Calculated properties

Task: estimate the r²SCAN on HSE06 geometries result for Hf-site Ta complexed with an O vacancy defect (Ta_Hf–Vac_O) in ordered Hf₀.₅Zr₀.₅O₂ in Pc (polar orthorhombic phase, Hf and Zr in alternate (001) planes, charge -2, spin 1/2, on the O site with 1 Hf and 2 Zr at a mean 2.11 Å, about C1 symmetry, nucleus: Zr with 6 O at 2.16 to 2.46 Å and 1 Ta at 2.83 Å, 2.83 Å from the atom with the most spin) (remark: hardly checked against measurements for such a metal; the isotropic part is numerically unsure by about 3 MHz; the isotropic part lacks core polarization; in a test radical the isotropic part was over 25% off the all-electron value).
Answer: isotropic ⁹¹Zr HFCC 20.6 MHz

Task: estimate the PBEsol on HSE06 geometries result for Zr-site Ni (Ni_Zr) in baddeleyite (zirconia) (charge +1, spin 1/2, about C1 symmetry, nucleus: Zr with 7 O at 2.03 to 2.47 Å, 2.47 Å from the atom with the most spin) (remark: hardly checked against measurements for such a metal; a lower, rearranged state exists; the isotropic part is numerically unsure by about 3 MHz; the isotropic part lacks core polarization).
Answer: isotropic ⁹¹Zr HFCC 5.17 MHz